| compound | symmetry | system | theory | result |
|---|---|---|---|---|
| cobalt nickel indium antimonide CoNi2InSb | P-6m2 | [1-100] axis strained uniaxially by -1.5% | OFR2 | electronic density of states near the Fermi level (within about 0.2 eV) 0.886 states/eV per atom |
| Ti5Pb | Cmmm | - | PBEsol | electronic density of states near the Fermi level (within about 0.2 eV) 1.262 states/eV per atom |
| intermetallic Pd7Pb | Fm-3m | - | r2SCAN+rVV10 | electronic density of states near the Fermi level (within about 0.2 eV) 1.187 states/eV per atom |
| Mg2Ni10As3P | C2 | - | r²SCAN | electronic density of states near the Fermi level (within about 0.4 eV) 0.588 states/eV per atom |